{"compound": "Cs2KYH6", "space_group": "P21, #4", "method": "DFT-r2SCAN", "net magnetization [μ_B/atom]": 0.0}
{"compound": "V2W2O11", "space_group": "C2/m, #12", "method": "r²SCAN+rVV10", "net magnetization [μ_B/atom]": 0.0}
{"compound": "Pd4PtZnI", "space_group": "P4/mmm", "method": "DFT-r2SCAN", "net magnetization [μ_B/atom]": 0.0}
{"compound": "SrNbO3", "space_group": "C2221, #20", "method": "DFT-r2SCAN", "net magnetization [μ_B/atom]": 0.0}
{"compound": "Ti10Hg7N6", "space_group": "R3m, #160", "method": "DFT-r2SCAN", "net magnetization [μ_B/atom]": 0.0}
{"compound": "NaSrBi6", "space_group": "Fm-3m, #225", "method": "r²SCAN+rVV10", "net magnetization [μ_B/atom]": 0.0}
{"compound": "Mn3O4", "space_group": "I41/amd, #141", "method": "r²SCAN+U", "net magnetization [μ_B/atom]": 0.0, "measured": "saturation moment per atom 0.264 μB (body-centred tetragonal)"}
{"compound": "CsIr2Ge2", "space_group": "I4/mmm", "method": "DFT-r2SCAN", "net magnetization [μ_B/atom]": 0.0}
{"compound": "AgCuSe", "space_group": "Cmcm", "method": "DFT-r2SCAN", "net magnetization [μ_B/atom]": 0.0}
{"compound": "ordered Cs0.5K0.5InF3", "space_group": "Pmn21, #31", "method": "r²SCAN+rVV10", "net magnetization [μ_B/atom]": 0.0}
{"compound": "InHf2S4", "space_group": "Cmcm, #63", "method": "DFT-r2SCAN", "net magnetization [μ_B/atom]": 0.0}
{"compound": "BaPb4Bi5Cu5O10Se5", "space_group": "P4/n", "method": "r²SCAN+rVV10", "net magnetization [μ_B/atom]": 0.0}
{"compound": "Sr4YBi2AlO12", "space_group": "P-1, #2", "method": "r²SCAN+rVV10", "net magnetization [μ_B/atom]": 0.0}
{"compound": "NdRuSi", "space_group": "P4/nmm, #129", "method": "r²SCAN+rVV10", "remark": "4f moments left out", "net magnetization [μ_B/atom]": 0.0}
{"compound": "BaAuH", "space_group": "P4/nmm, #129", "method": "DFT-r2SCAN", "net magnetization [μ_B/atom]": 0.0}
{"compound": "Cs6Pb5InBr18", "space_group": "P21, #4", "method": "r²SCAN+rVV10", "net magnetization [μ_B/atom]": 0.0}